With DFT-r2SCAN, we obtain for Fe8Co3Pd5 [Pm-3m] a mass per unit volume of 9.13 g/cc, a cohesion energy of 4.51 eV per atom and a Fermi-level density of states of 1.136 per eV per atom.

Calculations on barium monosilicide (BaSi) [Cmcm] with DFT-PBE yield a mass per unit volume of 4.35 g/cc, a decomposition energy ΔE_d (compound minus competing phases) of -39 meV per atom, a cohesion energy of 3.67 eV per atom and a Fermi-level density of states of 0.318 per eV per atom. Measurements on it find a density of 4.433 g/cm³ (X-ray).

With DFT-r2SCAN, we obtain for NaTl3 [P63/mmc] a mass per unit volume of 9.37 g/cc, a decomposition energy ΔE_d (compound minus competing phases) of -12 meV per atom, a cohesion energy of 1.93 eV per atom and a Fermi-level density of states of 0.48 per eV per atom.

Calculations on EuRhB [P4/nmm] with DFT-r2SCAN yield a mass per unit volume of 7.47 g/cc, a decomposition energy ΔE_d (compound minus competing phases) of 55 meV per atom, a cohesion energy of 5.15 eV per atom and a Fermi-level density of states of 0.68 per eV per atom.

Calculations on LiAlTcO4 [Imm2] with DFT-r2SCAN yield a mass per unit volume of 4.77 g/cc, a decomposition energy ΔE_d (compound minus competing phases) of 82 meV per atom and a cohesion energy of 5.58 eV per atom.

With optB86b-vdW, we obtain for Th2N2Te [I4/mmm] a mass per unit volume of 9.46 g/cc. Measurements on it find a density of 9.44 g/cm³ (U2N2Sb type, X-ray density, X-ray diffraction).

Calculations on arsenic(III) oxide (As2O3) [F-43m] with r²SCAN+D4 yield a mass per unit volume of 5.67 g/cc, a decomposition energy ΔE_d (compound minus competing phases) of 535 meV per atom and a Fermi-level density of states of 0.17 per eV per atom. In the lab, As2O3 (arsenolite, Fd-3m) shows a density of 3.87 g/cm³ (298 K, X-ray density).

With DFT-PBE, we obtain for SrGa2As2 [R-3m] a mass per unit volume of 4.96 g/cc, a decomposition energy ΔE_d (compound minus competing phases) of 8 meV per atom, a cohesion energy of 3.20 eV per atom and a Fermi-level density of states of 0.006 per eV per atom. In experiments on SrGa2As2 (monoclinic, P2/m), the density is 5.175 g/cm³ (200 K, X-ray density).

Calculations on LiLuTe2 [P-421m] with r²SCAN+rVV10 yield a mass per unit volume of 6.40 g/cc and a cohesion energy of 4.21 eV per atom.

With DFT-r2SCAN, we obtain for BaAl2Si2 [I4/mmm] a mass per unit volume of 3.56 g/cc, a decomposition energy ΔE_d (compound minus competing phases) of 10 meV per atom, a cohesion energy of 4.07 eV per atom and a Fermi-level density of states of 0.21 per eV per atom.

With DFT-r2SCAN, we obtain for α-triphosphorus pentanitride [C2/c] a mass per unit volume of 2.74 g/cc, a decomposition energy ΔE_d (compound minus competing phases) of -158 meV per atom and a cohesion energy of 4.68 eV per atom. In the lab, P3N5 (γ, Imm2) shows a density of 3.65 g/cm³.

Calculations on SrCaPb [Pnma] with DFT-r2SCAN yield a mass per unit volume of 5.19 g/cc, a decomposition energy ΔE_d (compound minus competing phases) of -45 meV per atom and a cohesion energy of 2.99 eV per atom.

With DFT-r2SCAN, we obtain for GeF2 [P212121] a mass per unit volume of 3.75 g/cc, a decomposition energy ΔE_d (compound minus competing phases) of 12 meV per atom and a cohesion energy of 4.05 eV per atom. Experimentally, it has a density of 3.64 g/cm³ (orthorhombic, 298 K) and a cohesive energy of 4.19 eV per atom (heats of formation).

Calculations on Fe2VAl [I4/mmm] (NSP calculation) with DFT-r2SCAN yield a mass per unit volume of 6.95 g/cc and a cohesion energy of 4.61 eV per atom.

With DFT-r2SCAN, we obtain for Nb3S7 [P-3] a mass per unit volume of 3.79 g/cc, a decomposition energy ΔE_d (compound minus competing phases) of 73 meV per atom, a cohesion energy of 5.03 eV per atom and a Fermi-level density of states of 0.13 per eV per atom.

Calculations on Mn2NiCuAs2 [Pmn21] with DFT-r2SCAN yield a mass per unit volume of 7.32 g/cc, a cohesion energy of 3.76 eV per atom and a Fermi-level density of states of 0.434 per eV per atom.

Calculations on KNbW2Se6 [P-62m] with r²SCAN+rVV10 yield a mass per unit volume of 6.47 g/cc, a decomposition energy ΔE_d (compound minus competing phases) of -20 meV per atom and a cohesion energy of 4.95 eV per atom.

With r²SCAN+rVV10, we obtain for CsLiAu2S2 [Cmme] a mass per unit volume of 6.82 g/cc, a decomposition energy ΔE_d (compound minus competing phases) of 87 meV per atom and a cohesion energy of 3.47 eV per atom.

With DFT-PBE, we obtain for MgMn2CrSe4 [I222] a mass per unit volume of 4.19 g/cc, a decomposition energy ΔE_d (compound minus competing phases) of 123 meV per atom, a cohesion energy of 3.52 eV per atom and a Fermi-level density of states of 0.11 per eV per atom.

With DFT-r2SCAN, we obtain for MgAuF7 [Imma] a mass per unit volume of 4.45 g/cc, a decomposition energy ΔE_d (compound minus competing phases) of -34 meV per atom and a cohesion energy of 3.19 eV per atom.

Calculations on Li2SrPb [Fm-3m] with r²SCAN+rVV10 yield a mass per unit volume of 5.48 g/cc, a cohesion energy of 2.58 eV per atom and a Fermi-level density of states of 0.037 per eV per atom.

Calculations on Mn2CoIn [Imm2] with DFT-r2SCAN yield a mass per unit volume of 7.78 g/cc, a cohesion energy of 3.44 eV per atom and a Fermi-level density of states of 0.35 per eV per atom.

Calculations on Li4PdSe2S [C2/m] with optB86b-vdW yield a mass per unit volume of 3.85 g/cc.

With r²SCAN+rVV10, we obtain for RbF·H2O [Imm2] a mass per unit volume of 2.77 g/cc and a cohesion energy of 3.63 eV per atom.